Calculations on the O/Co(1 ML)/Ni/Co(0001) system with the mean of r²SCAN and BEEF-vdW yield a O adsorption energy at 1/4 ML of -2.71 eV, a change in work function at 1/4 ML of 0.53 eV and an energy of swapping the top two layers under oxygen of 0.12 eV/atom.